With rev-vdW-DF2, we obtain for a 2D form of GeSc₂SeTe₃ a lattice constant a of 4.017 Å, a mean NN distance of 2.785 Å, a thickness d from the bottommost to the topmost atom of 11.02 Å, a minimum first-shell distance around Te of 2.778 Å and a d_max from Te to its first coordination shell of 3.027 Å.
Calculations on Al₂PSb [R3m, No. 160] with PBEsol yield a lattice constant a of 4.105 Å, a lattice parameter c of 20.25 Å, a density ρ of 3.485 g/cm3 and a mean NN distance of 2.450 Å.
Calculations on SrHgPBr [Pmm2] (+1% uniaxial strain along [010]) with PBE+D3(BJ) yield a lattice constant a of 4.524 Å, a length of lattice vector b of 5.976 Å, a lattice parameter c of 4.369 Å, a density ρ of 5.610 g/cm3, a mean NN distance of 2.767 Å and a minimum first-shell distance around Br of 3.113 Å.
Calculations on ZrPtS₄ [P2/m, No. 10] (+3% uniaxial strain parallel to [001]) with PBE+D3(BJ) yield a lattice constant a of 5.564 Å, a length of lattice vector b of 3.598 Å, a lattice parameter c of 6.007 Å, a density ρ of 5.727 g/cm3, a mean NN distance of 2.453 Å and a minimum first-shell distance around S of 2.420 Å.
With PBEsol, we obtain for Zr₃HfO₈ [Pmm2, No. 25] a lattice constant a of 3.579 Å, a length of lattice vector b of 7.155 Å, a lattice parameter c of 5.165 Å, a density ρ of 7.285 g/cm3, a mean NN distance of 2.070 Å and a minimum first-shell distance around Hf of 2.062 Å.
With r²SCAN, we obtain for LaTaN2O [Fmmm] (+2% uniaxial strain along [010]) a lattice constant a of 7.886 Å, a length of lattice vector b of 8.193 Å, a lattice parameter c of 8.231 Å, a density ρ of 9.090 g/cm3, a mean NN distance of 2.151 Å and a minimum first-shell distance around Ta of 2.031 Å.
Calculations on InAl₂F₉ [P4/mmm, No. 123] (under an applied pressure of 3 GPa) with PBEsol yield a lattice constant a of 3.814 Å, a lattice parameter c of 11.23 Å, a density ρ of 3.455 g/cm3, a mean NN distance of 1.847 Å, a minimum first-shell distance around Al of 1.761 Å and a d_max from Al to its first coordination shell of 1.907 Å.
Calculations on Cd₅Hg₃Te₈ [Pm, No. 6] (biaxially strained by -1.5% in the (010) plane) with LDA yield a lattice constant a of 7.739 Å, a length of lattice vector b of 4.629 Å, a lattice parameter c of 14.69 Å, a density ρ of 6.893 g/cm3, a mean NN distance of 2.768 Å and a minimum first-shell distance around Hg of 2.768 Å.